WAl<sub>5</sub> [P6<sub>3</sub>22, #182] was studied in AM05, where its density of electronic states g(E) within roughly 0.4 eV on either side of the Fermi level equals 0.185 states/eV per atom.
Within r²SCAN+rVV10, TaNb<sub>3</sub>Ni<sub>4</sub> [I4mm, #107] is found to have a density of electronic states g(E) within roughly 0.4 eV on either side of the Fermi level of 0.611 states/eV per atom.
Within r²SCAN, Ta4VW [Pmmm] (1 + 1 superlattice) is found to have a density of electronic states g(E) within roughly 0.4 eV on either side of the Fermi level of 1.187 states/eV per atom.
V<sub>2</sub>GaC MAX phase was studied in SCAN+rVV10, where its density of electronic states g(E) within roughly 0.4 eV on either side of the Fermi level equals 0.565 states/eV per atom.
Within TPSS, Ag<sub>2</sub>AuSn [P3m1, #156] is found to have a density of electronic states g(E) within roughly 0.4 eV on either side of the Fermi level of 0.315 states/eV per atom.
Within GGA-PBEsol, Zr<sub>2</sub>SiGe [P2<sub>1</sub>/c, #14] (superlattice with a 2 + 2 repeat) is found to have a density of electronic states g(E) within roughly 0.4 eV on either side of the Fermi level of 0.306 states/eV per atom.
Within r²SCAN, SrCaAgMg [Pm] (1 + 1 superlattice) is found to have a density of electronic states g(E) within roughly 0.4 eV on either side of the Fermi level of 0.722 states/eV per atom.
BaSrMgZnN [Pmm2] (2 + 2 superlattice) was studied in HSE12, where its density of electronic states g(E) within roughly 0.4 eV on either side of the Fermi level equals 0.514 states/eV per atom.
HfPdNiAl [F-43m, #216] was studied in TM, where its density of electronic states g(E) within roughly 0.4 eV on either side of the Fermi level equals 0.615 states/eV per atom.
Within r²SCAN, YCo<sub>3</sub>Ni<sub>2</sub> [P6/mmm, #191] is found to have a density of electronic states g(E) within roughly 0.4 eV on either side of the Fermi level of 0.984 states/eV per atom, a spin polarization near E<sub>F</sub> of -71.13 % and a largest local spin magnetic moment μ<sub>spin</sub> of 1.743 μB.
Within GGA-PBEsol, TaCoMo [P-4m2, #115] (superlattice with a 2 + 2 repeat) is found to have a density of electronic states g(E) within roughly 0.4 eV on either side of the Fermi level of 1.149 states/eV per atom.
Within LDA, WHfS4 [Cmm2] is found to have a density of electronic states g(E) within roughly 0.4 eV on either side of the Fermi level of 0.546 states/eV per atom.
PtMn<sub>2</sub>Ni<sub>2</sub> [P4/m, #83] (superlattice with a 1 + 1 repeat) was studied in r²SCAN, where its density of electronic states g(E) within roughly 0.4 eV on either side of the Fermi level equals 0.613 states/eV per atom, its spin polarization near E<sub>F</sub> equals -19.92 % and its largest local spin magnetic moment μ<sub>spin</sub> equals 3.830 μB.
Within r²SCAN, Y<sub>3</sub>PSb<sub>2</sub> [I4/mmm, #139] is found to have a density of electronic states g(E) within roughly 0.4 eV on either side of the Fermi level of 0.117 states/eV per atom.
Within vdW-DF-C09, RhSiS [P21/c] is found to have a density of electronic states g(E) within roughly 0.4 eV on either side of the Fermi level of 0.211 states/eV per atom.
InAlSb2 [P63mc] was studied in MS0, where its density of electronic states g(E) within roughly 0.4 eV on either side of the Fermi level equals 0.341 states/eV per atom.
Within HSE, TiCdMg<sub>2</sub> [P4/mmm, #123] is found to have a density of electronic states g(E) within roughly 0.4 eV on either side of the Fermi level of 0.621 states/eV per atom and a highest Γ-point phonon frequency of the simulation cell of 294.2 cm^-1.
Within r²SCAN, Li<sub>2</sub>TiCrSe<sub>4</sub> [P2/m, #10] is found to have a density of electronic states g(E) within roughly 0.4 eV on either side of the Fermi level of 0.321 states/eV per atom, a spin polarization near E<sub>F</sub> of 96.21 % and a largest local spin magnetic moment μ<sub>spin</sub> of 3.296 μB.
HfZrAl3 [Cc] (2 + 2 superlattice) was studied in BEEF-vdW, where its density of electronic states g(E) within roughly 0.4 eV on either side of the Fermi level equals 0.559 states/eV per atom.
Within GGA-PBEsol, Hf<sub>2</sub>Ga [I4/mcm, #140] is found to have a density of electronic states g(E) within roughly 0.4 eV on either side of the Fermi level of 1.024 states/eV per atom.
Within SCAN+rVV10, Ag<sub>4</sub>PtAu [P-3m1, #164] (superlattice with a 2 + 2 repeat) is found to have a density of electronic states g(E) within roughly 0.4 eV on either side of the Fermi level of 0.301 states/eV per atom.
Within HSE, FeRuP<sub>2</sub> [Imm2, #44] (remark: doubtful: it relaxed to a cell whose proportions differ from the given one's by over 8%) is found to have a density of electronic states g(E) within roughly 0.4 eV on either side of the Fermi level of 0.289 states/eV per atom.
Within r²SCAN+rVV10, PtTeS [P3m1, #156] is found to have a density of electronic states g(E) within roughly 0.4 eV on either side of the Fermi level of 0.272 states/eV per atom.
Hf<sub>4</sub>Co<sub>2</sub>NiPt [P-1, #2] (superlattice with a 2 + 2 repeat) was studied in r²SCAN, where its density of electronic states g(E) within roughly 0.4 eV on either side of the Fermi level equals 0.693 states/eV per atom.
Within GGA-PBEsol, In<sub>2</sub>TeSe [R3m, #160] is found to have a density of electronic states g(E) within roughly 0.4 eV on either side of the Fermi level of 0.281 states/eV per atom.
Within LDA, HfNbPt2Ge2 [Pmn21] is found to have a density of electronic states g(E) within roughly 0.4 eV on either side of the Fermi level of 0.487 states/eV per atom.
Within HISS, Yb<sub>2</sub>PdPtSb<sub>2</sub> [P-4m2, #115] (superlattice with a 1 + 1 repeat) is found to have a density of electronic states g(E) within roughly 0.4 eV on either side of the Fermi level of 0.604 states/eV per atom.
Within MS-B86bl, HfBi2 [P4/nmm] is found to have a density of electronic states g(E) within roughly 0.4 eV on either side of the Fermi level of 0.383 states/eV per atom.
Mn<sub>6</sub>O [P-31m, #162] was studied in GGA-PBEsol, where its density of electronic states g(E) within roughly 0.4 eV on either side of the Fermi level equals 1.154 states/eV per atom.
In<sub>2</sub>S [Cmcm, #63] was studied in r²SCAN, where its density of electronic states g(E) within roughly 0.4 eV on either side of the Fermi level equals 0.215 states/eV per atom.
Within HSE, SrCaIr<sub>2</sub>O<sub>6</sub> [C2/m, #12] (superlattice with a 2 + 2 repeat) is found to have a density of electronic states g(E) within roughly 0.4 eV on either side of the Fermi level of 0.109 states/eV per atom, a spin polarization near E<sub>F</sub> of -93.91 % and a largest local spin magnetic moment μ<sub>spin</sub> of 0.567 μB.
RhSn<sub>2</sub> [Cmce, #64] was studied in LDA, where its density of electronic states g(E) within roughly 0.4 eV on either side of the Fermi level equals 0.377 states/eV per atom.